{"formula": "HfO2", "case": "O PKA, baddeleyite-type monoclinic phase with a < b < c and β = 99°, 192-atom cell, T = 0 K, primary knock-on atom bonded to 4 Hf, launched ~3° off [001] and 50° from head-on with a bonded neighbour, aimed to miss the O atom 2.6 Å ahead by 0.2 Å", "xc": "r2SCAN molecular dynamics", "remark": "may be off, as a trajectory didn't conserve energy well", "maximum PKA displacement at a recoil energy of 20.6 eV [Å]": 2.74}